At the HSE06 level, the calcium cadmium zinc telluride Ca2CdZn2Te5 [I-4m2, No. 119] shows a computed smallest direct gap of 2.082 eV, a hole eff. mass (directional harmonic avg.) of 0.534 m₀, a Voigt–Reuss–Hill shear modulus of 5.87 GPa, a VRH Young's modulus of 16.69 GPa, a single-crystal elastic constant C11 of 55.21 GPa and a single-crystal elastic constant C12 of 17.34 GPa.